DFT results

## MnAgO2 [C2/m], (100)-oriented surface, 10.7-Å-thick slab
r2SCAN meta-GGA results
remark: not the ground state
largest atomic spin magnetic moment: 3.472 μ_B

## MgCu2-type Al2Pu
PBEsol+SOC results
largest atomic spin magnetic moment: 4.541 μ_B
largest magnitude of the atomic orbital moment μ_L: 2.394 μ_B